Simulation summary

Ag2HgGeTe2S2 in C2, (001) surface, ending in half a plane of Hg over Te, from the bulk band edges by r2SCAN+rVV10 -> ionization potential 5.17 eV
Mg2Cd3Se5 in I-4m2, Li on Mg's site by r2SCAN+rVV10 with HSE06 band edges (remark: further charges may be stable) -> emission width at 300 K (electron capture at charge 0) 0.42 eV
SrAsF7(0 0 1) surface in P-1, top layer F, then F, from the bulk band edges by HSE -> electron affinity 3.75 eV
sodalite-type Mg4P6N12S, H in an interstitial position by r2SCAN with HSE06 band edges -> emission width at 300 K (hole capture at charge -1) 0.91 eV
PdNb2Se2S4(2 0 -1) surface in C2/m, top layer S, then Se by r2SCAN+rVV10 -> outer atoms move out from slab middle (S) 0.01 Å
La2Au5Al8Si2 in Cmmm, (170) surface, ending in AlSi over Al by r²SCAN -> work function 4.14 eV
Mo2RuB2 in Pnnm, (010) surface, ending in B over Ru by r²SCAN -> work function 5.01 eV
TaZnO3(0 0 1) surface in P-1, top layer O, then TaO, from the bulk band edges by r²SCAN -> ionization potential 6.29 eV